Computed values

We ran DFT-HSE06 on Zn diffusing interstitially in hexagonal La2O3 (path: the lowest for long-range travel within one plane, charge 0) (remark: not checked against measurements) and found that its diffusion barrier is 0.82 eV, its migration volume (positive if pressure raises the barrier) is 22.7 Å³, its strain derivative of the migration barrier for biaxial strain in the (001) plane (tensile positive) is 127 meV/%, its minimum strain derivative of the migration barrier over orientations, uniaxial stress along [100] (tensile strain positive) is -21 meV/% and its maximum strain derivative of the migration barrier over orientations, uniaxial stress along [100] (tensile strain positive) is 106 meV/%.
We ran DFT-PBEsol on the Ta adatom on Si-terminated CuAl2-type Ta2Si(211) (top atoms shifted to the lowest form found in the cut's own cell) (remark: the same calculation in r2SCAN missed its lab check on pure metals' adatoms; a lower path may exist; this form of the face wouldn't be stable in equilibrium) and found that its migration barrier perpendicular to [-111] is 2.30 eV and its activation energy Q for diffusion transverse to [-111], formation plus migration, at exact stoichiometry and 300 °C is 3.01 eV.